SevenNet-0 (machine-learned potential) run on InB2NAsP (Pm, no. 6) (remark: without LO-TO splitting) finished: top optical phonon = 836 cm-1
HSE06+D3(BJ) run on AuSnBi (R-3m, no. 166) finished: energy of formation = -0.03 eV/atom
r2SCAN meta-GGA run on Cd6S5Se (R3m, no. 160), pressurized to 0.5 GPa finished: change in volume = -0.814 %
r2SCAN meta-GGA run on AgZnNbO4 (I-4, no. 82), (001) plane strained biaxially by -0.75% finished: volume = 16.4 Å³/atom
PBEsol+DMFT run on Ta2CrSi2C5 (P3m1, no. 156) finished: largest lasting moment of a d shell in the paramagnet = 1.804 μB, largest instantaneous moment of a d shell = 2.436 μB
SevenNet-0 (machine-learned potential) run on Fe6Pt5Ni (Immm) finished: volume = 13.5 Å³/atom
rev-vdW-DF2 run on AgGaP2Se6 (P-31c, no. 163), (0001) plane strained biaxially by -0.5% finished: energy relative to the unstrained cell = 0.473 meV/atom, mean in-plane stress, positive in tension = -0.584 GPa
r2SCAN meta-GGA run on HfAg8 (I4/mmm, no. 139) finished: energy of formation = 0.08 eV/atom
SG4 run on BaLaPd2P2 (P-3m1) finished: density of states within about 0.2 eV of the Fermi level = 0.260 states/eV per atom
DFT (PBEsol) run on RhGa2 (Fm-3m, no. 225) finished: energy of formation = -0.44 eV/atom
r2SCAN+D3(BJ) run on PN2F5 (P1, no. 1) finished: calculated smallest direct gap = 8.180 eV
HSE06 hybrid DFT run on KInSe (Cmcm, no. 63) finished: calculated smallest direct gap = 0.719 eV
HSE06 hybrid DFT run on Ti2Fe2RhPdAl2 (P-4m2, no. 115) finished: calculated band gap = 0.00 eV
MACE-MPA-0 (machine-learned potential) run on Mn5Pt (Cmmm, no. 65) finished: energy of formation = -0.12 eV/atom
DFT (PBEsol) run on FePt4PdAs (P4/mmm) finished: density = 15.81 g/cm³, mean distance to the nearest neighbour = 2.581 Å, lattice constant a = 3.915 Å, lattice constant c = 6.972 Å, mean distance from the As site to its 8 nearest neighbours = 2.525 Å
HSE06 hybrid DFT run on calcium metavanadate (C2/m, no. 12), (001) plane strained biaxially by -2.4% finished: volume = 14.7 Å³/atom
PET-OMat-S (machine-learned potential) run on YLuFe2CGe2 (Cm) finished: lowest optical phonon at the zone centre (negative if imaginary) = 92.39 cm⁻¹
PET-OMat-S (machine-learned potential) run on Co6PtNi2 (P-3m1, no. 164) finished: elastic constant C44 = 83.87 GPa, Poisson's ratio (Hill average) = 0.262, longitudinal speed of sound in a polycrystal = 5.434 km/s, transverse speed of sound in a polycrystal = 3.087 km/s, elastic Debye temperature = 451.5 K
DFT (PBEsol) run on Al4NP2As (Pm, no. 6) finished: energy of formation = -0.59 eV/atom
HSE06 hybrid DFT run on Hf7W6O30 (P3, no. 143) finished: energy of formation = -2.71 eV/atom
SevenNet-l3i5+D3(BJ) (machine-learned potential) run on KAlTe2 (Cccm, no. 66) finished: energy of formation = -0.76 eV/atom
r2SCAN meta-GGA run on Cu2In3Sb2 (C2/m, no. 12) finished: mean distance from the Sb site to its 10 nearest neighbours = 3.218 Å
PET-MAD-S 1.6+D3(BJ) (machine-learned potential) run on C4H5BrN2O (P-1, no. 2), pressurized to 2 GPa (remark: without LO-TO splitting) finished: top optical phonon = 3616 cm-1
SCAN run on Ti3Co3Ge2Si (P-62m, no. 189), uniaxial [11-20] strain of -3% finished: density of states within about 0.2 eV of the Fermi level = 0.609 states/eV per atom, spin polarisation near the Fermi level = 10.14 %, largest spin moment on one atom = 0.432 μB